DFT results

Q: What does rev-vdW-DF2 give for solid In2(C7H8NO)2(Me)4 (C7H8NO has SMILES CC([O-])c1ccccn1) (hypothetical molecular crystal, P2/c, primitive cell containing 2 f.u., structure prototype: the Ga analog)?
A: The closest intermolecular In···C contact is 4.39 Å.